We ran SevenNet-0 (machine-learned potential) on rock-salt CNb (Fm3̄m) ([001] axis strained uniaxially by +1.5%) and found that its E_strain is 3.845 meV/atom and its uniaxial stress (tension positive) is 7.104 GPa.